Simulation summary

1. lutetium yttrium aluminum oxide LuYAl2O6 (space group R32): r2SCAN theoretical E_g (direct) 5.971 eV
2. zinc tin oxide ZnSn3O4 (space group I4mm), +1% uniaxial strain along [001]: HSEsol (remark: doubtful: the k-points may have missed a band edge, or a crossing of bands) theoretical E_g (direct) 2.652 eV
3. Ge3Si3N8 (space group P-6): PBE theoretical E_g (direct) 2.969 eV
4. Cu3TeS3Cl (space group R3m), -1.6% biaxial strain in the (0001) plane: HSE06 theoretical E_g (direct) 1.972 eV
5. CdHgS2 (space group P3m1), -3.6% biaxial strain in the (10-10) plane: HSE06@PBE theoretical E_g (direct) 1.086 eV
6. cubic SbRb3 (space group Fm-3m): SCAN theoretical E_g (direct) 1.166 eV [measured: band gap 1.0 eV (cubic, Li3Bi type, p-type)]
7. cubic spinel ZnIn2O4, -2.4% uniaxial strain along [001]: WC theoretical E_g (direct) 1.225 eV
8. ordered Pb2ZnSe0.5Te2.5 (space group Pm), -1.6% biaxial strain in the (010) plane: HSE06@PBE theoretical E_g (direct) 1.341 eV
9. lead hafnium titanium oxide Pb3HfTi2O9 (space group P4mm): HSE06 theoretical E_g (direct) 3.284 eV
10. GaAlAsSb (space group Pmm2): HSE06@PBE (remark: doubtful: the step to a band edge, which was taken from another method's bands, may not hold here) theoretical E_g (direct) 0.768 eV
11. Mg3Cd4SeTe6 (space group Cm): HSE06@PBE theoretical E_g (direct) 2.017 eV
12. ordered In0.5Al0.5N (space group P3m1), -3% uniaxial strain along [0001]: PBE0@PBE theoretical E_g (direct) 2.913 eV [measured: In0.5Al0.5N (alloy, wurtzite, P63mc): optical gap 2.56 eV (film, sputtered on sapphire, degenerate n-type 10^20-10^21 cm-3, Burstein-Moss shifted)]
13. SnSi2O6 (space group C2): GW (G₀W₀@PBE) theoretical E_g (direct) 6.338 eV
14. scandium indium nitride Sc4In3N7 (space group C2/m), +1% uniaxial strain along [010]: HSE06 theoretical E_g (direct) 2.856 eV
15. HfSSe (space group P3m1), +1% biaxial strain in the (0001) plane: GW (G₀W₀@LDA) theoretical E_g (direct) 2.381 eV
16. GeSiN2O (space group Cm): PBE theoretical E_g (direct) 3.417 eV